Simulation summary

MS-PBEl gives Al₄P₃As [P3m1, trigonal] a calculated band gap of 2.05 eV. r2SCAN+SOC gives a Lu substitutional on Y in MgYPt₂P₂ [P6₃/mmc, hexagonal] (1 of 6 replaced) a substitution energy of 0.40 eV. PET-OMat-S (machine-learned potential) gives an Al substitutional on Ge (next to 3 S and 3 Te) in SnGe₂STe₂ [P3m1, trigonal] (1 of 8 replaced) a substitution energy of -0.42 eV. DFT (r2SCAN) predicts that a Ti substitutional on Zr in antiferroelectric PbZrO₃ (1 of 8 replaced) has a calculated widest gap near the Fermi level of 3.024 eV and a calculated gap between filled and empty levels of 3.024 eV.